Simulation summary

When the (010) orthorhombic AsCu12S16Sb3 surface [Amm2] (top layer half a plane of Cu8S8, then Cu4Sb3AsS8) is calculated with r2SCAN, the average surface stress (f_xx + f_yy)/2 (positive in tension) is 0.7 N/m.